DFT results

We ran HISS on an O vacancy in the interfacial region of orthorhombic Hf0.5Zr0.5O2(100) on amorphous Al2O3 (1.3 Å into the amorphous Al2O3 from interface 1, at a site bonded to 3 Al) (remark: one site in one model; shallow levels aren't counted; includes a wider rearrangement of the stack; a lower structure may be missing) and found that its stable charge with the Fermi level at the VBM of orthorhombic Hf0.5Zr0.5O2 is 2 e and its stable charge with the Fermi level at the CBM of orthorhombic Hf0.5Zr0.5O2 is 0.00 e. When the oxygen vacancy with an added hydrogen atom near the interface of orthorhombic Hf0.5Zr0.5O2(100) deposited on amorphous SiO2 (1.8 Å into the orthorhombic Hf0.5Zr0.5O2 from interface 2) is calculated with HISS (remark: one site in one model; shallow levels aren't counted; the passivant doesn't stay bonded at the defect; its depth differs with its charge), the stable charge with the Fermi level at the VBM of orthorhombic Hf0.5Zr0.5O2 is 3 e and the stable charge with the Fermi level at the CBM of orthorhombic Hf0.5Zr0.5O2 is -1 e.